Calculated properties

cubic PdH2 (Fm-3m) / DFT (PBEsol) / volumetric mass density: 8.397 g/cm³ / mean nearest-neighbour distance: 1.910 angstrom / lattice constant a: 4.410 angstrom / ⟨dNN⟩ (H site, 3-fold coordination): 1.910 angstrom
orthorhombic LaPtGaSi (Cmcm) / MACE-MPA-0 (machine-learned potential) / arithmetic mean of the Voigt and Reuss shear moduli: 41.03 GPa / Young's modulus (Voigt–Reuss–Hill average): 107.3 GPa / Voigt-Reuss-Hill Poisson ratio ν_VRH: 0.308 / longitudinal sound speed in the polycrystalline material: 4.151 km s⁻¹ / speed of sound (shear waves, polycrystal): 2.187 km s⁻¹ / Debye characteristic temperature from elastic data: 264.3 K
MoAlOF2 (P4/mmm), on the lattice of MoInOF2 / r2SCAN meta-GGA / mean nearest-neighbour distance: 2.221 angstrom / ⟨dNN⟩ (Al site, 12-fold coordination): 2.967 angstrom
Mn2FePt9 (P-3m1) / DFT-LDA / average DOS within approximately ±0.4 eV of the Fermi level: 0.863 states/eV per atom / spin polarization ratio near the Fermi energy: 3.51 % / largest single-site spin moment (m_max): 3.807 μB